Calculated properties

| formula | case | theory | remark | result |
|---|---|---|---|---|
| SiO2/4H-SiC (polar faces) | Si atom (bonded to 4 C at 1.81 to 1.92 Å; bonded to the added C; 3.0 Å into the 4H-SiC from the interface at the Si face (0001) of 4H-SiC) at interstitial C (charge -1; spin moment 1 μB; 3.1 Å into the 4H-SiC from the interface at the Si face (0001) of 4H-SiC) in a stack | HSE06 ΔSCF | atoms' shifts narrowly missed their lab check; one small model of the interface; the mean of any spin-split line; the frozen core made Si's shifts 12% too large in test molecules | Si 2p CLS vs. the mean BE inside defect-free 4H-SiC -0.56 eV |
| SiO2/Si(110) interface | Si atom (bonded to 3 O at 1.61 to 1.64 Å and 1 Si at 2.38 Å; 1.1 Å from the defect's centre; 4.1 Å into the amorphous SiO2 from the interface) at an O vacancy (charge 0; 4.7 Å into the amorphous SiO2 from the interface) in a stack | PBEsol ΔSCF on HSE06 geometries | atoms' shifts narrowly missed their lab check; one small model of the interface; the frozen core made Si's shifts 12% too large in test molecules | Si 2p core-level shift relative to the same atom in the defect-free structure -0.62 eV; Si 2p chemical shift due to initial-state effects, relative to the same atom in the defect-free system -0.22 eV; core-hole screening contribution to the Si 2p shift with respect to the same atom in the absence of the defect -0.40 eV |
| c-silicon | Cd_{i} defect, charge +2, atom: Si with 4 Si at 2.33 to 2.47 Å and 1 Cd at 2.54 Å, 2.5 Å from the defect | PBEsol ΔSCF on r2SCAN geometries | such values missed their lab check; one k-point can split like atoms by about 0.3 eV; the frozen core may make Si's shifts 10 to 20% too large | Si 2p XPS chemical shift relative to the defect-free host 0.94 eV |